According to GW (G0W0@r²SCAN), a neutral S vacancy in BaSO4 in Pnma (48-atom cell) (remark: doubtful) has a calculated widest gap in the density of states around E_F of 4.766 eV.
According to HSE06+D3, ordered Hf0.6Zr0.4S0.2Se1.8 in Cm, #8 has an average interlayer spacing of 6.299 Å.
At the r²SCAN+D3(BJ) level, P substituting for S (site 1 of 4) in TiMo3S4Se4 in P3m1 (1 in 16) shows a ΔE_sub of 1.67 eV.
At the PBEsol level, the (10-10) surface of Sr2PtSn6 in P-3m1 (11.6 Å film) shows a calculated electronic band gap of 0.00 eV.